Calculated properties

Crystal; Space group; System; Method; Reduction in step energy per period due to relaxation [meV]; Number of extra broken bonds per step period relative to the terraces (3.09 Å cutoff); Periodicity L along the step direction [Å]; h_step [Å]
RuAl; Pm-3m; step along [010] on the Al-ended (100) surface, unreconstructed, one layer high, from the vicinal (401) surface with terraces 11.9 Å wide, lowest-energy edge termination in PBEsol at midway chemical potentials, whose least coordinated atom is Al with 6 neighbours, with 0.5 more Al atoms per period than the crystal and its terraces would have; PBEsol; -107; 6; 2.98; 2.98